Relaxed structures from a DFT study of Ru on Zn's site in MgZn7Se8 (F-43m)

They can include metastable forms and reference structures, such as a clean host or a free molecule. Learned potentials proposed many of the starting structures, and made any amorphous part.

A periodic cell (Mg4RuSe32Zn27, charge -3, atomic moments summing to 0.9 μB), relaxed in r2SCAN with forces of up to 0.16 eV/Å left:
64
Lattice="0 11.4043 0 -11.4043 0 0 0 0 11.4043" pbc="T T T"
Zn -2.78 2.873 0.044
Mg -5.732 5.666 0.016
Zn -8.598 8.518 0.03
Mg -11.373 0.047 0.056
Zn -8.643 2.775 0.09
Zn -0.067 5.607 0.09
Se -4.304 1.401 1.382
Se -4.288 7.18 1.423
Se -7.111 9.927 1.406
Se -1.47 9.904 1.418
Se -7.172 4.205 1.475
Se -10 7.092 1.46
Se -10.004 1.472 1.602
Se -1.405 4.203 1.553
Zn -2.862 5.728 2.773
Zn -2.961 11.287 2.783
Zn -8.518 11.39 2.799
Zn -5.673 2.825 2.88
Zn -8.602 5.618 2.904
Zn -5.77 8.473 2.886
Zn -0.011 8.572 2.888
Ru -0.242 2.631 3.361
Se -4.284 4.335 4.243
Se -7.111 1.422 4.268
Se -9.894 4.203 4.334
Se -7.172 7.074 4.327
Se -1.473 7.168 4.256
Se -4.33 9.825 4.265
Se -9.927 9.974 4.259
Se -1.861 1.003 4.528
Zn -10.833 0.835 4.879
Zn -2.037 3.426 4.884
Mg -11.389 5.666 5.699
Zn -5.677 5.688 5.74
Zn -8.576 8.557 5.738
Mg -5.596 0.04 5.77
Zn -8.458 2.891 5.761
Zn -2.805 8.595 5.786
Se -9.912 1.443 7.149
Se -1.373 9.976 7.147
Se -4.205 1.53 7.188
Se -7.062 4.29 7.217
Se -1.46 4.268 7.202
Se -4.275 7.12 7.164
Se -9.964 7.167 7.202
Se -7.146 9.946 7.17
Zn -0.008 2.822 8.528
Zn -2.864 11.384 8.454
Zn -5.679 2.725 8.606
Zn -8.591 5.671 8.571
Zn -2.878 5.658 8.588
Zn -5.721 8.534 8.577
Zn -0.101 8.55 8.585
Zn -8.58 11.372 8.565
Se -7.184 1.385 10.03
Se -1.454 1.434 9.95
Se -9.998 4.25 10.011
Se -4.26 4.211 9.999
Se -7.188 7.142 9.964
Se -1.449 7.065 10.026
Se -9.968 9.923 9.982
Se -4.278 9.97 9.959
Zn -2.87 8.537 11.368
Zn -5.713 11.37 11.38

A periodic cell (Mg4RuSe32Zn27, charge -1, atomic moments summing to 2.5 μB), relaxed in r2SCAN with forces of up to 0.21 eV/Å left:
64
Lattice="0 11.4043 0 -11.4043 0 0 0 0 11.4043" pbc="T T T"
Mg -11.395 0.017 0.005
Zn -5.695 0.001 0.005
Zn -8.539 2.822 0.005
Zn -2.854 2.884 0.001
Zn -0.029 5.699 0.002
Zn -8.579 8.55 0.01
Zn -2.842 8.569 0.009
Se -9.886 1.416 1.413
Se -4.27 1.428 1.42
Se -7.149 4.254 1.449
Se -1.467 4.321 1.381
Se -9.977 7.118 1.431
Se -4.254 7.182 1.449
Se -7.11 9.96 1.414
Se -1.456 9.958 1.464
Zn -8.533 0.006 2.821
Zn -5.695 2.858 2.844
Zn -2.854 5.7 2.819
Zn -11.393 8.563 2.85
Zn -2.858 0.002 2.883
Ru -0.014 2.849 2.853
Zn -8.54 5.696 2.881
Zn -5.71 8.543 2.863
Se -7.144 1.461 4.242
Se -1.455 7.163 4.228
Se -1.474 1.384 4.317
Se -9.887 4.289 4.286
Se -4.27 4.281 4.274
Se -7.12 7.142 4.297
Se -4.252 9.927 4.251
Se -9.971 9.997 4.268
Mg -5.699 0 5.702
Zn -0.028 0.007 5.696
Zn -2.856 2.82 5.7
Zn -8.534 2.881 5.695
Mg -11.395 5.698 5.687
Zn -5.694 5.697 5.701
Zn -2.838 8.544 5.696
Zn -8.578 8.562 5.699
Se -9.971 1.434 7.11
Se -1.456 4.24 7.149
Se -7.111 4.289 7.146
Se -4.274 7.136 7.127
Se -1.43 9.972 7.133
Se -4.251 1.45 7.178
Se -9.954 7.17 7.165
Se -7.173 9.95 7.157
Zn -8.579 0.003 8.547
Zn -11.393 2.852 8.544
Zn -2.844 5.695 8.539
Zn -2.839 0.004 8.561
Zn -5.71 2.839 8.559
Zn -8.579 5.694 8.556
Zn -5.716 8.556 8.55
Zn -0.013 8.55 8.556
Se -1.456 1.473 9.943
Se -4.255 4.253 9.923
Se -7.179 7.167 9.939
Se -9.955 9.94 9.938
Se -7.119 1.406 9.963
Se -9.976 4.271 9.988
Se -1.44 7.14 9.967
Se -4.274 9.979 9.971
Mg -5.702 5.712 11.394

A periodic cell (Mg4RuSe32Zn27, charge +1, atomic moments summing to 0.8 μB), relaxed in r2SCAN with forces of up to 0.22 eV/Å left:
64
Lattice="0 11.4043 0 -11.4043 0 0 0 0 11.4043" pbc="T T T"
Mg -0.016 0.012 -0.001
Zn -2.839 8.565 0.007
Se -4.273 1.422 1.425
Se -7.128 4.264 1.44
Se -1.349 4.256 1.445
Se -9.966 7.156 1.409
Se -7.14 9.995 1.425
Se -9.934 1.552 1.464
Se -4.217 7.157 1.464
Se -1.451 9.959 1.465
Zn -5.685 2.867 2.836
Zn -8.513 5.744 2.788
Zn 0.001 8.559 2.843
Zn -2.9 11.356 2.841
Ru -0.029 2.812 2.883
Zn -2.851 5.708 2.892
Zn -5.721 8.534 2.852
Zn -8.542 11.402 2.889
Se -7.142 1.474 4.23
Se -9.94 4.229 4.152
Se -1.451 7.175 4.24
Se -1.483 1.389 4.318
Se -4.274 4.277 4.28
Se -7.146 7.126 4.283
Se -4.261 9.917 4.252
Se -9.988 9.989 4.27
Zn -8.541 2.813 5.708
Zn -5.705 5.709 5.702
Mg -0.018 5.7 5.691
Zn -2.869 8.532 5.718
Zn -8.561 8.568 5.705
Zn -11.399 11.361 5.747
Mg -5.701 11.402 5.704
Zn -2.901 2.864 5.752
Se -9.986 1.429 7.121
Se -7.139 4.279 7.11
Se -4.286 7.118 7.138
Se -9.953 7.162 7.139
Se -1.445 9.963 7.141
Se -4.26 1.449 7.188
Se -1.455 4.24 7.153
Se -7.165 9.949 7.154
Zn 0 2.859 8.547
Zn -8.548 5.729 8.53
Zn -2.843 5.7 8.547
Zn -5.713 8.559 8.547
Zn -8.558 11.396 8.541
Zn -5.72 2.849 8.57
Zn -0.005 8.543 8.561
Zn -2.869 11.386 8.573
Se -1.452 1.461 9.93
Se -4.22 4.239 9.95
Se -9.966 4.294 9.947
Se -7.161 7.17 9.936
Se -9.954 9.965 9.944
Se -7.143 1.418 9.98
Se -1.428 7.12 9.989
Se -4.285 9.967 9.989
Zn -2.853 2.81 11.395
Zn -8.508 2.919 11.358
Zn -11.355 5.73 11.374
Mg -5.679 5.726 11.383
Zn -8.549 8.574 11.377
Zn -5.704 11.402 11.399

A periodic cell (Mg4RuSe32Zn27, charge +3, atomic moments summing to 0.8 μB), relaxed in r2SCAN with forces of up to 0.17 eV/Å left:
64
Lattice="0 11.4043 0 -11.4043 0 0 0 0 11.4043" pbc="T T T"
Se -4.302 1.428 1.424
Se -9.986 7.148 1.422
Se -1.459 9.927 1.448
Se -7.147 9.984 1.417
Se -9.964 1.52 1.525
Se -7.16 4.242 1.462
Se -1.416 4.228 1.474
Se -4.246 7.157 1.467
Ru -11.4 2.878 2.826
Zn -8.506 5.764 2.775
Zn -0.028 8.539 2.849
Zn -2.904 11.342 2.756
Zn -5.713 2.846 2.856
Zn -2.912 5.753 2.932
Zn -5.715 8.553 2.863
Zn -8.507 11.329 2.937
Se -7.169 1.467 4.237
Se -1.363 1.52 4.184
Se -9.965 4.178 4.187
Se -1.467 7.172 4.247
Se -4.226 9.959 4.24
Se -4.303 4.278 4.275
Se -7.147 7.121 4.283
Se -9.994 9.951 4.273
Zn -5.717 5.721 5.729
Mg -0.051 5.731 5.729
Zn -8.55 8.546 5.734
Zn -2.875 8.542 5.719
Mg -5.697 11.4 5.706
Zn -8.507 2.768 5.777
Zn -2.902 2.945 5.762
Zn -11.316 11.333 5.771
Se -4.225 1.461 7.147
Se -7.147 4.286 7.124
Se -4.292 7.136 7.135
Se -1.435 9.987 7.118
Se -9.994 1.429 7.154
Se -1.459 4.256 7.179
Se -9.952 7.156 7.156
Se -7.167 9.955 7.151
Zn -5.71 2.84 8.549
Zn -5.728 8.56 8.548
Zn -0.029 2.852 8.566
Zn -8.553 5.729 8.565
Zn -2.883 5.708 8.553
Zn -0.009 8.529 8.576
Zn -8.549 11.373 8.56
Zn -2.875 11.385 8.563
Se -1.468 1.456 9.935
Se -4.246 4.236 9.95
Se -7.165 7.17 9.938
Se -9.953 9.953 9.949
Se -7.146 1.421 9.984
Se -9.987 4.28 9.96
Se -1.453 7.112 9.995
Se -4.292 9.972 9.972
Zn -8.505 2.928 11.342
Zn -2.912 2.772 11.354
Mg -5.707 5.715 11.391
Zn -11.334 5.755 11.352
Zn -8.554 8.544 11.376
Zn -2.883 8.553 11.399
Zn -5.718 11.378 11.385
Mg -0.051 11.378 11.377

A periodic cell (Mg4RuSe32Zn27, charge +3, atomic moments summing to 2.5 μB), relaxed in r2SCAN with forces of up to 0.21 eV/Å left:
64
Lattice="0 11.4043 0 -11.4043 0 0 0 0 11.4043" pbc="T T T"
Se -4.3 1.421 1.433
Se -7.132 4.267 1.435
Se -9.982 7.157 1.415
Se -7.147 9.985 1.418
Se -9.919 1.575 1.492
Se -1.361 4.233 1.468
Se -4.223 7.163 1.462
Se -1.46 9.955 1.47
Zn -8.487 5.78 2.747
Zn -5.711 2.869 2.834
Zn -0.025 8.546 2.844
Zn -2.959 11.313 2.798
Ru -0.015 2.832 2.867
Zn -2.916 5.751 2.942
Zn -5.73 8.53 2.856
Zn -8.5 11.339 2.934
Se -9.922 4.205 4.131
Se -7.157 1.48 4.223
Se -1.451 7.163 4.243
Se -1.449 1.458 4.253
Se -4.3 4.27 4.282
Se -7.153 7.123 4.288
Se -4.264 9.918 4.261
Se -10.002 9.972 4.268
Zn -5.717 5.72 5.725
Mg -0.031 5.708 5.715
Zn -2.872 8.53 5.722
Zn -8.563 8.557 5.729
Mg -5.715 11.4 5.707
Zn -8.5 2.768 5.77
Zn -2.962 2.905 5.8
Zn -11.355 11.323 5.785
Se -10.001 1.435 7.136
Se -7.146 4.285 7.121
Se -4.291 7.13 7.135
Se -9.954 7.155 7.149
Se -1.444 9.967 7.139
Se -4.266 1.441 7.191
Se -1.461 4.234 7.154
Se -7.175 9.954 7.152
Zn -2.864 5.71 8.537
Zn -5.724 8.566 8.542
Zn -8.562 11.377 8.55
Zn -5.731 2.847 8.576
Zn -0.025 2.859 8.561
Zn -8.551 5.736 8.552
Zn -0.006 8.527 8.578
Zn -2.872 11.384 8.577
Se -1.451 1.46 9.944
Se -4.223 4.241 9.944
Se -9.983 4.288 9.947
Se -7.161 7.174 9.933
Se -7.15 1.413 9.982
Se -1.445 7.11 9.996
Se -9.955 9.957 9.951
Se -4.29 9.971 9.978
Zn -8.484 2.957 11.32
Zn -2.917 2.76 11.354
Mg -5.683 5.734 11.373
Zn -11.333 5.752 11.354
Zn -8.552 8.555 11.37
Zn -2.862 8.571 11.398
Zn -5.716 11.38 11.387
Mg -0.03 11.392 11.398

A periodic cell (Mg8RuSe64Zn55, atomic moments summing to 3.4 μB), relaxed in r2SCAN:
128
Lattice="-11.4043 0 11.4043 0 11.4043 11.4043 -11.4043 11.4043 0" pbc="T T T"
Zn -2.851 2.851 0.003
Mg -5.701 5.701 -0.001
Zn -8.554 8.555 0.003
Mg -11.403 11.402 0.002
Zn -2.852 0 2.853
Zn -5.703 2.853 2.851
Zn -8.553 5.703 2.851
Zn -2.85 5.704 2.852
Zn -11.406 8.554 2.854
Zn -5.702 8.554 2.852
Zn -8.552 11.408 2.855
Zn -11.402 14.258 2.855
Se -4.275 4.275 4.277
Se -7.129 7.128 4.277
Se -9.978 9.978 4.276
Se -12.83 12.829 4.276
Zn -8.554 2.851 5.703
Zn -2.85 2.853 5.704
Zn -5.703 5.703 5.704
Zn -14.242 8.57 5.698
Zn -8.554 8.556 5.704
Zn -2.85 8.555 5.704
Mg -17.106 11.401 5.704
Zn -11.405 11.405 5.699
Mg -5.701 11.404 5.704
Zn -8.569 14.238 5.697
Mg -11.401 17.105 5.704
Se -7.129 4.275 7.13
Se -4.276 7.128 7.13
Se -12.822 9.985 7.128
Se -9.986 12.823 7.127
Se -9.945 7.162 7.161
Se -7.164 9.945 7.165
Se -15.646 12.864 7.162
Se -12.863 15.646 7.164
Zn -8.551 0.002 8.554
Zn -11.405 2.854 8.554
Zn -5.702 2.852 8.556
Zn -14.243 5.698 8.572
Zn -8.555 5.704 8.556
Zn -2.85 5.703 8.554
Zn -17.11 8.559 8.561
Zn -11.406 8.552 8.554
Zn -5.703 8.555 8.555
Zn 0 8.553 8.554
Zn -14.257 11.403 8.553
Zn -8.555 11.406 8.552
Zn -2.853 11.407 8.555
Zn -11.406 14.255 8.553
Zn -5.704 14.255 8.559
Zn -8.564 17.11 8.57
Se -7.161 7.163 9.948
Se -9.943 9.943 9.94
Se -12.865 12.863 9.943
Se -15.643 15.646 9.946
Se -9.978 4.274 9.981
Se -12.822 7.126 9.987
Se -15.684 9.979 9.982
Se -4.276 9.978 9.98
Se -18.533 12.83 9.981
Se -7.126 12.829 9.979
Se -9.985 15.68 9.984
Se -12.83 18.532 9.981
Zn -8.552 2.854 11.408
Zn -11.405 5.699 11.406
Zn -14.254 8.553 11.403
Zn -8.557 8.553 11.405
Zn -2.852 8.555 11.406
Zn -17.11 11.405 11.406
Mg -11.404 11.401 11.404
Zn -5.702 11.406 11.404
Zn -14.255 14.254 11.405
Zn -8.555 14.256 11.404
Mg -17.106 17.104 11.408
Zn -11.403 17.11 11.404
Se -12.828 4.274 12.833
Se -9.987 7.127 12.825
Se -18.533 9.979 12.833
Se -7.126 9.979 12.828
Se -15.684 12.828 12.831
Se -4.276 12.827 12.832
Se -12.822 15.681 12.823
Se -9.98 18.532 12.832
Se -15.646 7.163 12.862
Se -12.868 9.942 12.866
Se -21.348 12.865 12.865
Se -9.944 12.864 12.864
Se -18.566 15.645 12.866
Se -7.164 15.645 12.863
Se -15.648 18.569 12.861
Se -12.865 21.348 12.867
Zn -8.566 5.702 14.241
Zn -14.243 17.109 14.24
Zn -11.406 8.555 14.255
Zn -5.704 8.559 14.251
Zn -14.254 11.406 14.256
Zn -8.556 11.404 14.257
Zn -17.107 14.253 14.252
Zn -11.405 14.255 14.256
Se -12.86 7.163 15.648
Se -15.643 9.946 15.646
Se -18.559 12.865 15.648
Se -7.161 12.862 15.647
Se -21.345 15.649 15.647
Se -9.945 15.646 15.645
Se -12.865 18.565 15.648
Se -15.648 21.348 15.646
Se -9.987 9.984 15.683
Se -12.822 12.821 15.683
Se -15.622 15.647 15.658
Se -18.586 18.562 15.658
Zn -8.571 8.574 17.118
Zn -11.405 11.405 17.113
Zn -14.237 14.236 17.119
Ru -17.105 17.105 17.103
Mg -11.406 17.105 17.108
Se -12.83 9.978 18.536
Se -9.979 12.829 18.536
Se -15.65 12.864 18.568
Se -12.867 15.647 18.57
Se -18.588 15.65 18.556
Se -21.348 18.565 18.568
Se -15.629 18.559 18.558
Se -18.564 21.348 18.571
Se -21.347 21.349 21.348
Se -12.861 12.864 21.351
Se -15.645 15.643 21.351
Se -18.565 18.569 21.354

A periodic cell (Mg8RuSe64Zn55, charge +2), relaxed in r2SCAN with forces of up to 0.13 eV/Å left:
128
Lattice="-11.4043 0 11.4043 0 11.4043 11.4043 -11.4043 11.4043 0" pbc="T T T"
Zn -2.832 2.834 0.019
Mg -5.699 5.697 0.034
Zn -8.571 8.572 0.02
Zn -2.838 0.017 2.838
Zn -0.019 2.834 2.833
Zn -11.391 8.567 2.841
Zn -8.571 11.389 2.835
Zn -5.701 2.858 2.862
Zn -8.546 5.703 2.861
Zn -2.86 5.7 2.861
Zn -5.704 8.545 2.861
Se -4.279 4.275 4.28
Se -7.127 7.124 4.281
Se -9.974 9.972 4.283
Se -12.835 12.833 4.282
Zn -14.217 8.595 5.639
Zn -8.603 14.209 5.637
Mg -5.703 0.028 5.705
Zn -8.546 2.857 5.707
Zn -2.861 2.858 5.702
Mg -11.374 5.697 5.708
Zn -5.704 5.701 5.705
Mg -0.032 5.698 5.702
Zn -8.548 8.545 5.703
Zn -2.859 8.544 5.706
Zn -11.408 11.401 5.685
Mg -5.701 11.37 5.705
Se -7.128 4.274 7.13
Se -4.279 7.124 7.129
Se -12.844 9.963 7.134
Se -9.972 12.834 7.133
Se -9.94 7.16 7.166
Se -7.163 9.936 7.165
Se -15.648 12.867 7.164
Se -12.872 15.644 7.164
Zn -5.706 2.858 8.547
Zn -8.547 5.7 8.549
Zn -2.86 5.704 8.547
Zn -5.702 8.544 8.549
Zn -8.546 11.388 8.549
Zn -11.423 14.262 8.548
Zn -8.573 0.022 8.574
Zn -11.388 2.835 8.574
Zn -14.212 5.641 8.599
Zn -11.389 8.545 8.551
Zn -17.176 8.6 8.599
Zn -0.02 8.573 8.572
Zn -14.263 11.421 8.55
Zn -2.835 11.389 8.572
Zn -5.639 14.21 8.603
Zn -8.602 17.177 8.602
Se -7.164 7.16 9.943
Se -9.944 9.943 9.946
Se -12.863 12.862 9.948
Se -15.648 15.644 9.94
Se -9.975 4.278 9.977
Se -12.84 7.131 9.972
Se -15.677 9.965 9.97
Se -4.281 9.972 9.975
Se -18.529 12.833 9.978
Se -7.131 12.834 9.975
Se -9.971 15.676 9.973
Se -12.836 18.526 9.977
Zn -8.573 2.835 11.388
Zn -11.405 5.686 11.407
Mg -5.706 5.697 11.376
Zn -14.26 8.547 11.422
Zn -8.549 8.546 11.392
Zn -2.84 8.568 11.391
Zn -17.126 11.403 11.405
Mg -11.404 11.4 11.406
Zn -5.684 11.401 11.41
Zn -14.263 14.26 11.388
Zn -8.546 14.261 11.423
Zn -11.406 17.127 11.407
Mg -11.407 22.802 11.409
Se -12.836 4.278 12.837
Se -9.968 7.131 12.843
Se -18.528 9.972 12.838
Se -7.132 9.962 12.846
Se -15.677 12.834 12.84
Se -4.28 12.833 12.836
Se -18.566 15.647 12.848
Se -12.84 15.675 12.842
Se -9.975 18.526 12.837
Se -15.655 18.558 12.848
Se -15.645 7.161 12.872
Se -12.864 9.943 12.866
Se -21.352 12.86 12.864
Se -9.945 12.862 12.864
Se -7.163 15.644 12.873
Se -12.868 21.344 12.869
Zn -8.597 5.639 14.213
Zn -5.639 8.593 14.219
Zn -17.172 14.209 14.209
Zn -14.213 17.173 14.213
Zn -11.42 8.547 14.262
Zn -14.261 11.387 14.263
Zn -8.549 11.42 14.263
Zn -11.387 14.26 14.264
Se -12.869 7.161 15.647
Se -15.645 9.936 15.647
Se -7.163 12.867 15.649
Se -21.368 15.648 15.649
Se -9.939 15.643 15.649
Se -9.967 9.964 15.679
Se -18.561 12.845 15.655
Se -12.837 12.834 15.678
Se -15.723 15.721 15.725
Se -18.475 18.473 15.748
Se -12.846 18.558 15.656
Se -15.651 21.367 15.652
Zn -11.403 11.402 17.127
Ru -17.101 17.088 17.108
Zn -8.597 8.599 17.178
Zn -14.207 14.209 17.173
Se -12.837 9.973 18.53
Se -9.976 12.833 18.531
Se -18.493 15.724 18.492
Se -15.741 18.478 18.478
Se -15.652 12.846 18.563
Se -12.847 15.647 18.568
Se -21.372 18.561 18.563
Se -18.567 21.371 18.568
Se -12.862 12.859 21.354
Se -15.648 15.648 21.368
Se -18.561 18.56 21.372
Se -21.35 21.347 21.351

A periodic cell (Mg8RuSe64Zn55, charge -1, atomic moments summing to 2.5 μB), relaxed in r2SCAN:
128
Lattice="-11.4043 0 11.4043 0 11.4043 11.4043 -11.4043 11.4043 0" pbc="T T T"
Mg -11.403 11.404 0.001
Se -4.274 4.275 4.275
Se -7.129 7.129 4.275
Se -9.979 9.979 4.274
Se -12.828 12.829 4.274
Zn -5.702 5.703 5.703
Zn -14.261 8.547 5.732
Zn -8.557 8.559 5.705
Zn -11.405 11.405 5.708
Zn -14.252 14.254 5.705
Zn -8.546 14.262 5.734
Se -7.129 4.275 7.131
Se -4.274 7.129 7.13
Se -12.82 9.988 7.134
Se -9.99 12.819 7.135
Se -9.949 7.159 7.159
Se -7.159 9.948 7.16
Se -15.649 12.86 7.159
Se -12.86 15.649 7.16
Zn -14.261 5.731 8.547
Zn -17.079 8.548 8.548
Zn -5.731 14.262 8.546
Zn -8.547 17.078 8.547
Zn -8.556 5.707 8.558
Zn -11.407 8.557 8.557
Zn -5.705 8.558 8.558
Zn -14.253 11.404 8.557
Zn -8.557 11.407 8.558
Zn -17.104 14.254 8.557
Zn -11.404 14.253 8.558
Zn -14.251 17.106 8.557
Se -9.945 9.944 9.947
Se -12.861 12.86 9.949
Se -15.647 15.649 9.949
Se -9.978 4.273 9.981
Se -12.819 7.133 9.989
Se -7.157 7.158 9.951
Se -15.676 9.989 9.989
Se -4.272 9.979 9.981
Se -18.535 12.829 9.981
Se -7.133 12.819 9.99
Se -9.99 15.676 9.99
Se -12.829 18.536 9.981
Zn -11.404 5.709 11.406
Zn -14.252 8.558 11.402
Zn -8.556 8.557 11.408
Zn -17.102 11.406 11.405
Mg -11.403 11.401 11.405
Zn -5.707 11.405 11.406
Zn -19.952 14.264 11.414
Zn -14.251 14.253 11.407
Zn -8.557 14.253 11.403
Mg -17.105 17.105 11.423
Zn -11.405 17.104 11.406
Zn -14.262 19.954 11.414
Se -12.828 4.272 12.83
Se -9.988 7.133 12.821
Se -18.536 9.979 12.83
Se -7.132 9.988 12.822
Se -15.675 12.819 12.82
Se -4.272 12.829 12.829
Se -12.819 15.676 12.821
Se -9.979 18.536 12.83
Se -15.65 7.159 12.859
Se -12.862 9.945 12.863
Se -21.351 12.862 12.862
Se -9.946 12.86 12.862
Se -18.566 15.645 12.873
Se -7.159 15.649 12.86
Se -15.645 18.566 12.871
Se -12.861 21.352 12.863
Zn -14.251 5.707 14.252
Zn -8.547 5.731 14.263
Zn -5.73 8.548 14.263
Zn -17.104 8.558 14.251
Zn -11.401 8.558 14.253
Zn -19.952 11.415 14.263
Zn -14.251 11.408 14.252
Zn -8.556 11.404 14.253
Zn -22.8 14.263 14.262
Zn -17.078 14.263 14.265
Zn -11.405 14.253 14.252
Zn -5.705 14.254 14.252
Zn -14.262 17.078 14.265
Zn -8.556 17.106 14.251
Zn -11.413 19.954 14.263
Zn -14.261 22.803 14.262
Se -15.647 9.948 15.648
Se -18.566 12.869 15.648
Se -21.341 15.644 15.647
Se -9.946 15.649 15.648
Se -12.868 18.566 15.647
Se -15.644 21.342 15.646
Se -12.858 7.158 15.651
Se -9.988 9.989 15.677
Se -12.818 12.819 15.676
Se -7.157 12.859 15.651
Se -15.653 15.652 15.655
Se -18.562 18.562 15.652
Zn -8.547 8.549 17.08
Zn -14.251 8.558 17.104
Mg -17.105 11.419 17.107
Zn -11.404 11.406 17.103
Zn -14.262 14.264 17.079
Zn -8.556 14.253 17.104
Mg -22.79 17.105 17.107
Ru -17.107 17.111 17.107
Mg -11.419 17.105 17.106
Mg -17.105 22.79 17.107
Se -12.829 9.979 18.537
Se -9.979 12.829 18.537
Se -15.646 12.869 18.567
Se -12.869 15.645 18.568
Se -18.559 15.652 18.561
Se -21.343 18.566 18.568
Se -15.651 18.561 18.563
Se -18.567 21.343 18.569
Zn -14.261 11.415 19.953
Zn -11.412 14.264 19.953
Zn -22.8 19.953 19.952
Zn -19.951 22.803 19.952
Se -15.645 15.644 21.342
Se -18.567 18.566 21.344
Se -12.86 12.862 21.353
Se -21.35 21.352 21.351
Zn -14.261 14.263 22.801
Mg -17.106 17.105 22.791
Zn -19.951 19.953 22.801

A periodic cell (Mg8RuSe64Zn55, charge +1, atomic moments summing to 0.8 μB), relaxed in r2SCAN:
128
Lattice="-11.4043 0 11.4043 0 11.4043 11.4043 -11.4043 11.4043 0" pbc="T T T"
Zn -2.826 2.845 0.019
Mg -5.696 5.693 0.02
Zn -8.554 8.555 0.008
Zn -2.829 0.023 2.841
Zn -11.391 8.566 2.841
Zn -8.559 11.396 2.848
Zn -5.699 2.858 2.854
Zn -8.547 5.704 2.856
Zn -2.851 5.706 2.858
Zn -5.699 8.548 2.856
Se -4.273 4.276 4.277
Se -7.127 7.128 4.278
Se -9.978 9.976 4.284
Se -12.815 12.842 4.279
Mg -5.698 0.018 5.699
Zn -8.545 2.862 5.698
Zn -2.848 2.86 5.701
Mg -11.394 5.701 5.704
Zn -5.698 5.706 5.7
Zn -2.85 8.546 5.702
Zn -8.549 8.55 5.705
Zn -11.412 11.4 5.7
Mg -5.697 11.379 5.71
Zn -8.551 14.228 5.701
Mg -11.405 17.102 5.703
Se -7.124 4.28 7.127
Se -4.274 7.127 7.129
Se -12.858 9.957 7.125
Se -9.976 12.829 7.143
Se -9.946 7.163 7.161
Se -7.165 9.939 7.168
Se -15.641 12.869 7.159
Se -12.858 15.646 7.164
Zn -5.694 2.862 8.545
Zn -8.547 5.711 8.547
Zn -2.849 5.704 8.547
Zn -11.411 8.545 8.546
Zn -8.558 0.018 8.56
Zn -11.398 2.855 8.557
Zn -5.701 8.55 8.551
Zn -14.261 11.413 8.552
Zn -8.557 11.385 8.558
Zn -2.829 11.385 8.568
Zn -5.65 14.169 8.642
Zn -11.419 14.256 8.56
Zn -8.555 17.116 8.578
Se -7.161 7.165 9.945
Se -9.963 9.938 9.942
Se -15.641 15.65 9.942
Se -9.975 4.285 9.976
Se -12.855 7.126 9.962
Se -15.683 9.962 9.965
Se -4.275 9.973 9.979
Se -18.523 12.838 9.977
Se -7.151 12.807 10.004
Se -12.869 12.859 9.954
Se -9.976 15.671 9.981
Se -12.818 18.527 9.97
Zn -8.554 2.857 11.398
Zn -11.412 5.705 11.398
Mg -5.697 5.706 11.39
Zn -14.26 8.548 11.411
Zn -8.558 8.553 11.392
Zn -2.829 8.566 11.386
Mg -22.795 11.406 11.401
Zn -17.112 11.407 11.407
Mg -11.408 11.399 11.408
Zn -5.689 11.403 11.41
Zn -14.263 14.261 11.404
Zn -8.559 14.256 11.428
Zn -11.412 17.113 11.414
Se -12.818 4.281 12.843
Se -9.982 7.138 12.829
Se -18.529 9.973 12.835
Se -7.15 10 12.813
Se -4.272 12.834 12.834
Se -9.976 18.526 12.833
Se -15.644 18.577 12.846
Se -15.645 7.158 12.869
Se -12.872 9.945 12.864
Se -15.685 12.845 12.852
Se -21.339 12.868 12.865
Se -9.967 12.869 12.871
Se -7.164 15.644 12.868
Se -18.56 15.658 12.86
Se -12.857 15.686 12.852
Se -12.854 21.354 12.861
Zn -8.564 5.7 14.229
Zn -5.662 8.632 14.184
Zn -11.415 8.554 14.257
Zn -14.261 11.398 14.262
Zn -8.561 11.426 14.26
Zn -17.148 14.249 14.257
Zn -22.786 14.269 14.259
Zn -11.412 14.267 14.269
Zn -14.265 17.15 14.258
Se -15.643 9.936 15.649
Se -7.16 12.869 15.645
Se -9.944 15.65 15.646
Se -18.496 18.59 15.626
Se -12.856 18.566 15.65
Se -15.641 21.372 15.639
Se -12.858 7.157 15.651
Se -9.984 9.983 15.674
Se -18.561 12.844 15.662
Se -12.855 12.846 15.686
Se -21.317 15.656 15.664
Se -15.745 15.734 15.764
Zn -8.565 8.587 17.117
Zn -11.414 11.416 17.113
Ru -17.216 17.107 17.099
Zn -14.266 19.957 17.066
Zn -14.262 14.245 17.153
Se -12.82 9.965 18.531
Se -9.976 12.838 18.527
Se -15.753 18.446 18.476
Se -15.644 12.833 18.58
Se -18.44 15.632 18.587
Se -12.864 15.651 18.564
Se -21.323 18.549 18.553
Se -18.562 21.362 18.561
Zn -22.789 19.952 19.949
Zn -14.263 17.068 19.968
Zn -17.147 19.965 19.967
Se -21.338 21.344 21.346
Se -12.853 12.863 21.351
Se -15.64 15.634 21.376
Se -18.559 18.553 21.364
